B4 Cu3 O11 Pb2 in P2/c, No. 13 was studied in r2SCAN+U, where its field gradient Vzz (Pb) equals -27.1 ×10²¹ V/m² and its field gradient's asymmetry (Pb) equals 0.98.

Within r2SCAN+U, Cu1 F6 Li1 Tl1 in C2/c, No. 15 is found to have a formation energy of -2.24 eV per atom.

Within r2SCAN meta-GGA, Cu2 Hf1 Mg1 in Fm-3m, No. 225 is found to have an electrons per atom (filled shells, Hf 5d) of 3.7, a band centre from the Fermi level (filled shells, Hf 5d) of -2.12 eV, an electrons per atom (filled shells, Cu 3d) of 9.7 and a band centre from the Fermi level (filled shells, Cu 3d) of -3.37 eV.

Within r2SCAN meta-GGA, Sb1 Sc2 Se1 in Pmmn, No. 59 is found to have a bulk modulus of 75 GPa.

C4H7NO2S in P212121 was studied in r2SCAN+rVV10, where its nearest neighbours (H–N) equals 1.03 Å, its nearest neighbours (C–H) equals 1.09 Å, its nearest neighbours (C–O) equals 1.25 Å and its nearest neighbours (C–S) equals 1.80 Å.

NH4Y(SO4)2·H2O in P21/c was studied in r2SCAN meta-GGA, where its elastic constant (C11) equals 86.5 GPa, its elastic constant (C12) equals 31.4 GPa, its elastic constant (C13) equals 40.5 GPa, its elastic constant (C22) equals 43.6 GPa, its elastic constant (C23) equals 29.8 GPa and its elastic constant (C33) equals 86.9 GPa.

Ga8 Mg1 Ni4 in I4/mmm, No. 139 was studied in r2SCAN meta-GGA, where its electrons per atom (filled shells, Ni 3d) equals 8.9, its band centre from the Fermi level (filled shells, Ni 3d) equals -2.36 eV, its electrons per atom (filled shells, Ga 4s) equals 1.1, its band centre from the Fermi level (filled shells, Ga 4s) equals -7.23 eV, its electrons per atom (filled shells, Ga 4p) equals 2.3 and its band centre from the Fermi level (filled shells, Ga 4p) equals -4.57 eV.

Within r2SCAN shifted to the HSE06 gap, calcium indium sulfide (CaIn2S4) in Imma, No. 74 is found to have a refractive index at long wavelengths of 2.44, an electronic permittivity of 5.96, a refractive index at 589 nm of 2.61, a birefringence at long wavelengths of 0.028, a birefringence at 589 nm of 0.062 and an onset of direct absorption at 1 per μm of 1.67 eV.